Computed values

orthorhombic Cs<sub>2</sub>AgCuO<sub>4</sub> (Amm2), neutral vacancy on the Cu sublattice (V<sub>Cu</sub>), 32-atom cell by MS-PBEl -> calculated largest eigenvalue gap in the neighborhood of the Fermi level 0.500 eV, calculated occupied-unoccupied gap 0.478 eV
rhombohedral TiTa<sub>5</sub>C<sub>3</sub> (R3), neutral vacancy on the Ta sublattice (V<sub>Ta</sub>) (site 2 of 3), 36-atom cell by r²SCAN -> near-Fermi-level density of states (DOS, window half-width ≈ 0.4 eV) 0.473 states/eV per atom